First-principles data

We ran WC on the (1 0 0) surface of tantalum niobium germanide TaNb2Ge2 (P4/mbm) (film 6.8 angstroms in thickness) and found that its work function is 4.10 eV.

We ran DFT (r2SCAN) on Sr2GeNAs (P21/m) and found that its hole mass (harmonic mean over directions) is 0.513 m_e.

When lanthanum on the niobium site (La_Nb) in C15 NbCo2 (sublattice concentration 1/8) is calculated with DFT (LDA), the density of states within about 0.4 eV of the Fermi level is 1.428 states/eV per atom.

When the (0 1 0) surface of radium magnesium sulfide RaMg2S3 (Immm) (film 10.4 angstroms in thickness) is calculated with HISS, the ionization energy is 5.83 eV.

We ran PBEsol+DMFT on the cobalt bismuth sulfide CoBiS2 (C2/m) and found that its largest lasting moment of a d shell in the paramagnet is 0.047 μB, its largest instantaneous moment of a d shell is 1.277 μB and its mass enhancement of the quasiparticles is 1.089.

We ran MACE-MPA-0 (machine-learned potential) on Mg2SnSiAs4 (I-4) and found that its shear modulus (Hill average) is 21.78 GPa, its Young's modulus (Hill average) is 58.70 GPa, its elastic constant C11 is 87.79 GPa, its elastic constant C12 is 54.86 GPa, its elastic constant C13 is 54.59 GPa and its elastic constant C33 is 75.75 GPa.

We ran PET-OMat-S (machine-learned potential) on Pd2Ag7 (P-31m) (remark: without LO-TO splitting) and found that its highest zone-center phonon frequency is 155 cm-1.

When iron on the rhodium site (Fe_Rh) (next to 2 Cu, 6 Mg and 6 Rh) in Mg5Rh6Cu intermetallic (C2/m) (sublattice concentration 1/12) is calculated with HSE03, the density of states within about 0.4 eV of the Fermi level is 0.455 states/eV per atom, the spin polarisation near the Fermi level is -1.57 %, the net spin moment of the cell is 3.583 μB and the largest spin moment on one atom is 3.510 μB.

When ZnGe2O5 (C2/c) is calculated with HSE06+BSE, the refractive index at 589 nm with excitons is 1.905.

We ran HISS on a neutral scandium vacancy (V_Sc) in scandium indium gallium nitride ScInGaN3 (Cc) (36 atoms/cell) (remark: doubtful) and found that its calculated widest gap near the Fermi level is 1.659 eV.

We ran DFT-PBEsol on the (0 1 0) surface of Mn6Rh5Pd intermetallic (Cmmm) (film 6.4 angstroms in thickness) and found that its mean distance to the nearest neighbour is 2.543 Å, its distance between the film's outermost nuclei is 4.393 Å and its shortest distance between two atoms is 2.474 Å.

We ran GAM on the (110) surface of Ir5Rh (Amm2) (3.5 Å film) (remark: doubtful: it includes the strain energy of another functional's geometry) and found that its surface energy is 2.58 J/m2.